Computed values

We ran r2SCAN on the neutral point defect V_O in huntite (CaMg3(CO3)4) (at (0.01, 0.21, 0.18), Wyckoff 18f, μ_O at the O-rich limit) and found that its defect formation enthalpy ΔHf is 5.0 eV.
When the point defect Li_Hg in Hg(NO3)(OH) in P2_1/c is calculated with DD-RSH-CAM, the transition level (1+/1-) above Ev is 2.22 eV and the transition level (1+/1-) below Ec is 3.64 eV.
When Ni2AlO4 (111) in Fd-3m (outermost layer Al, subsurface 4 O) is calculated with r2SCAN, the workfunction is 5.8 eV.
When O vacancy in BaHI3O9 in P21/c (site 4e at 0.23 0.63 0.49) is calculated with r2SCAN with HSE06 band edges (remark: further charges may be stable), the double donor level (2+/1+) above Ev is 1.61 eV, the double donor level (2+/1+) below Ec is 3.12 eV, the donor level (1+/0) above Ev is 1.67 eV and the donor ionization energy (1+/0) is 3.07 eV.
When NaNbS2 (0001) in P6_3/mmc (outermost layer a half layer of Na, subsurface S, from the bulk band edges) is calculated with r2SCAN (remark: The ionisation energy lies outside the usual range, so it may be wrong), the ionization potential (IP) is 1.8 eV.
When the (11-20) surface of CdGa4As4S in R3m (ending in CdGa4As4S over CdGa4As4S, from the bulk band edges) is calculated with HSE06, the conduction band minimum below the vacuum level is 4.1 eV.
We ran HSE06 on Li on Al's site next to Li on Al's site in wurtzite AlN in P63mc (remark: Li_Al–Li_Al(-4) may not be converged; Li_Al–Li_Al can rearrange into a lower defect) and found that its binding energy (Fermi energy at the conduction band edge, positive means attraction) is -2.31 eV.
We ran PBE0 on the (V_O–V_O) defect complex in cassiterite (SnO2) (remark: v_O–v_O(+4) may not be converged) and found that its binding energy ((V_O-V_O) (q = +4) from V_O (q = +2) + V_O (q = +2), positive means attraction) is -0.91 eV.
We ran r2SCAN on Mg2CdS3 (010) in Fdd2 (outermost layer MgCdS2, subsurface S) and found that its surface relaxation Δz of the outer S atoms (relative to the slab center, outward positive) is 0.11 Å, its surface relaxation Δz of the outer Cd atoms (relative to the slab center, outward positive) is -0.40 Å and its surface relaxation Δz of the outer Mg atoms (relative to the slab center, outward positive) is -0.38 Å.
We ran r2SCAN+rVV10 with HSE06 band edges on the point defect F_Se in antifluorite Na2Se in Fm-3m and found that its emission bandwidth at 300 K for hole capture by a center of charge 0 is 0.44 eV.
When a random alloy of Ti0.75Fe0.25B in Pnma is calculated with r2SCAN, the formation energy from the elements is -0.7 eV/atom.
When Ba3Cu2O5 (112) in Immm (outermost layer a half layer of BaO, subsurface Cu) is calculated with r2SCAN, the surface formation energy is 0.8 J/m^2.